| Formula | Case | Functional | Remark | Result |
|---|---|---|---|---|
| (Sc, W)-codoped t-HfO2 (P42/nmc) with dopants on 12.5% and 6.25% of cation sites, respectively | zero stress, one Hf26Sc4W2O64 special quasirandom structure (SQS) | r2SCAN+rVV10 | the tetragonal cell is distorted, and is tetragonal only on average; the atoms moved further after the cell was relaxed, which leaves some stress | mean Bader charge of Sc 2.14 e; mean Bader charge of Hf 2.74 e; mean Bader charge of W 3.14 e; mean Bader charge of O -1.34 e |
| monoclinic (P21/c) HfO2 with Sc on 6.25% of the cation sites and V on 6.25% of the cation sites | stress-free, one quasi-random Hf28Sc2V2O64 cell | r2SCAN+rVV10 | - | mean Bader charge of Sc 2.12 e; mean Bader charge of Hf 2.72 e; mean Bader charge of V 2.36 e; mean Bader charge of O -1.33 e |